DFT results

Crystal  Space group  System  Functional  Remark  Fermi contact hyperfine coupling a$_{iso}$ of ¹⁷O [MHz]  Oxygen-17 anisotropic hyperfine constant b, defined by A∥ = a + 2b [MHz]
quartz (SiO$_2$)  P3$_2$21, No. 154  H–H complex (H$_{i}$–H$_{i}$), charge -1, spin 1/2, about C2 symmetry, nucleus: O with 2 Si at 1.60 to 1.61 Å, 2.4 Å from the atom with the most spin, mean of 2 alike  r²SCAN on HSE06 geometries  this charge is never the stable one; in a test radical the isotropic part was over 25% off the all-electron value  -11.8  -1.58